DFT results

LaNiN<sub>2</sub> (P4/mmm, tetragonal); DFT-PBEsol; electronic density of states near the Fermi level (within about 0.4 eV) 0.880 states/eV per atom; maximum zone-centre phonon frequency ω<sub>max</sub> of the modelled cell 696.7 cm-1